DFT results

MnP-type CoP; optB86b-vdW; elastic constant C33: 329 GPa; elastic constant C44: 117 GPa; elastic constant C66: 121 GPa